Calculated properties

[HSE06] AgSiP (#160): computed smallest valence-to-conduction band separation at the same k-point = 1.73 eV, volumetric mass density = 4.43 g/cm³, formation energy with respect to competing phases = 40 meV per atom
[HSE06] chalcopyrite CuGaTe2 (I-42d): computed smallest valence-to-conduction band separation at the same k-point = 1.33 eV, volumetric mass density = 5.83 g/cm³, formation energy with respect to competing phases = -73 meV per atom [expt.: band gap 1.23 eV (chalcopyrite), density 5.95 g/cm³ (chalcopyrite, 298 K)]
[r²SCAN+rVV10] α-PbO2-type calcium chloride: computed smallest valence-to-conduction band separation at the same k-point = 6.26 eV [expt.: CaCl2 (Pnnm): band gap 10.5 eV (single crystal, XPS and quantum yield)]
[HSE06] K₄HgP₂ (#166): computed smallest valence-to-conduction band separation at the same k-point = 1.77 eV, computed SOC-corrected band gap = 1.70 eV
[HSE06] CsNaZrI6 (P312): computed smallest valence-to-conduction band separation at the same k-point = 3.03 eV
[r²SCAN] NbP₅O₁₅ (#5): computed smallest valence-to-conduction band separation at the same k-point = 2.80 eV
[HSE06] mercurous tungstate (#15): computed smallest valence-to-conduction band separation at the same k-point = 2.78 eV
[HSE06] ordered Mg₀.₅Hg₀.₅PS₃ (#146): computed smallest valence-to-conduction band separation at the same k-point = 2.96 eV
[HSE06] Na₂TiMoO₆ (#146): computed smallest valence-to-conduction band separation at the same k-point = 4.75 eV, volumetric mass density = 3.89 g/cm³, formation energy with respect to competing phases = 52 meV per atom
[HSE06] CsNaBe2Cl6 (P1): computed smallest valence-to-conduction band separation at the same k-point = 6.95 eV
[HSE06] AcSbO₄ (#88): computed smallest valence-to-conduction band separation at the same k-point = 4.42 eV
[HSE06] potassium tetrabromoaluminate (#19): computed smallest valence-to-conduction band separation at the same k-point = 5.58 eV
[HSE06] TlAgZrTe3 (Cmc21): computed smallest valence-to-conduction band separation at the same k-point = 0.88 eV
[r²SCANh] FrRbO (F-43m): computed smallest valence-to-conduction band separation at the same k-point = 2.86 eV, volumetric mass density = 6.08 g/cm³
[HSE06] WFeSi (#216): computed smallest valence-to-conduction band separation at the same k-point = 1.44 eV
[HSE06] In₃AsTe₂Br₂ (#156): computed smallest valence-to-conduction band separation at the same k-point = 1.28 eV
[r²SCAN+rVV10] GaPBr₄Cl₄ (#82): computed smallest valence-to-conduction band separation at the same k-point = 2.88 eV
[r²SCAN] Nb2O5 (P21), no spin: computed smallest valence-to-conduction band separation at the same k-point = 2.85 eV [expt.: Nb2O5 (orthorhombic, Pbam): band gap 3.5 eV]
[HSE06] Hg₄SiS₆ (#9): computed smallest valence-to-conduction band separation at the same k-point = 1.34 eV, computed SOC-corrected band gap = 1.30 eV, volumetric mass density = 6.41 g/cm³, formation energy with respect to competing phases = 11 meV per atom [expt.: density 6.67 g/cm³ (monoclinic)]
[HSE06] RbSnCl₂F (#8): computed smallest valence-to-conduction band separation at the same k-point = 5.05 eV
[HSE06] hexagonal SrNiO3 (P63/mmc): computed smallest valence-to-conduction band separation at the same k-point = 3.21 eV
[HSE06] ordered Mg₀.₅Zn₀.₅MoO₄ (#12): computed smallest valence-to-conduction band separation at the same k-point = 5.11 eV
[HSE06] lithium borohydride (#216): computed smallest valence-to-conduction band separation at the same k-point = 8.59 eV
[r²SCAN] ZnSiSbAs (#9): computed smallest valence-to-conduction band separation at the same k-point = 1.19 eV, computed SOC-corrected band gap = 1.00 eV
[HSE06] CsHgCl (#129): computed smallest valence-to-conduction band separation at the same k-point = 1.97 eV, volumetric mass density = 4.79 g/cm³, formation energy with respect to competing phases = 76 meV per atom
[r²SCAN] Rb3CuAg2P2 (C2/m): computed smallest valence-to-conduction band separation at the same k-point = 1.70 eV
[HSE06] Ge2HBr·2H2O (Cm): computed smallest valence-to-conduction band separation at the same k-point = 1.36 eV
[HSE06] Ca₃GeN₃ (#148): computed smallest valence-to-conduction band separation at the same k-point = 1.66 eV, volumetric mass density = 3.45 g/cm³, formation energy with respect to competing phases = -9 meV per atom
[HSE06] Zn₂GaTe₂Cl₃ (#5): computed smallest valence-to-conduction band separation at the same k-point = 3.76 eV
[HSE06+D3] Ba₄SbTe₂F₇ (#160): computed smallest valence-to-conduction band separation at the same k-point = 0.96 eV, volumetric mass density = 5.49 g/cm³, formation energy with respect to competing phases = 35 meV per atom
[HSE06] Na₂ZnNCl (#123): computed smallest valence-to-conduction band separation at the same k-point = 3.52 eV
[r²SCAN+rVV10] Cs2SnP2 (C2/c): computed smallest valence-to-conduction band separation at the same k-point = 1.94 eV